[HSE06] SrSeO3 (space group P21/m), (100) surface, 12.6 Å film: ionisation energy = 6.01 eV
[PBEsol] geikielite (magnesium titanium trioxide) (space group R-3), (10-11)-oriented surface, thickness t = 16.7 Å: ionisation energy = 6.23 eV
[SOGGA] BaWO4 (space group P21/m), (001) surface, 21.8 Å film (remark: doubtful: the result may owe much to the strain of another method's geometry): ionisation energy = 5.79 eV
[r²SCAN+SOC] CaYAgS3 (space group P21/m), (100) surface, 21.9 Å film: ionisation energy = 5.63 eV
[vdW-DF2] (010)-oriented AuSnSbTe3 surface (space group P21/m), thickness t = 6.4 Å: ionisation energy = 4.91 eV
[HISS] (010)-oriented NaLi2AsO4 surface (space group Pmn21), thickness t = 10.4 Å: ionisation energy = 8.14 eV
[LDA] SrS3 (strontium trisulfide) (space group P-421m), (100)-oriented surface, thickness t = 6.7 Å: ionisation energy = 5.53 eV
[r²SCAN+rVV10] (010)-oriented Y5ScN6 surface (space group C2/m), thickness t = 15.3 Å: ionisation energy = 2.68 eV
[MS-PBEl] (11-20)-oriented SnGe4Se2Te3 surface (space group R3m), thickness t = 6.2 Å (remark: doubtful: the cell's symmetry or starting geometry may have kept it from a lower structure): ionisation energy = 4.89 eV
[LDA] SrPo (space group Fm-3m), (001) surface, 13.5 Å film: ionisation energy = 4.94 eV
[HISS] WTe2 (tungsten(IV) telluride) (space group P-6m2), two-dimensional (2D) nanosheet, 1 layer thick: ionisation energy = 5.05 eV
[r2SCAN] IrF3 (iridium(III) fluoride) (space group R-3c), (10-10)-oriented surface, thickness t = 7.1 Å: ionisation energy = 6.31 eV
[PBEsol] (010)-oriented HgZnS2 surface (space group Pna21), thickness t = 11.9 Å: ionisation energy = 5.85 eV
[HSE06] (100)-oriented MgZn2WN4 surface (space group I-42m), thickness t = 4.7 Å: ionisation energy = 6.02 eV
[HSE06] SrSn2Te3 (space group P-3m1), (11-20) surface, 9.0 Å film: ionisation energy = 4.59 eV
[HSE06] CsHSe (space group R3m), (11-20) surface, 11.2 Å film: ionisation energy = 4.94 eV